PBEsol gives a neutral Si-on-Sn antisite (site 3 of 5) in Si7Ge2Sn5 (P1) (42-atom cell) a calculated ε(lowest unoccupied) − ε(highest occupied) of 0.000 eV.
HLE17 predicts that an atomically thin sheet of VNICl<sub>3</sub> (P-1) (1L) has a VBM depth below vacuum of 8.3 eV.
rVV10 predicts that an atomically thin sheet of In<sub>2</sub>SiS<sub>3</sub> (P-1) (1L) has a VBM depth below vacuum of 5.2 eV.
r²SCAN predicts that the (110) surface of Bi2OSF2 (Pmc21) (6.9 Å film) has a VBM depth below vacuum of 6.7 eV.